First-principles data

Q: What does r2SCAN+rVV10//rev-vdW-DF2 give for Mo(CO)6 adsorbed on Mo(110) (remark: the same calculation in rev-vdW-DF2 missed its lab check on binding energies)?
A: The harmonic free energy of adsorption at 10 Pa (200 °C) is -3.82 eV, the harmonic free energy of adsorption at 10 Pa (300 °C) is -3.50 eV and the harmonic free energy of adsorption at 10 Pa (400 °C) is -3.19 eV.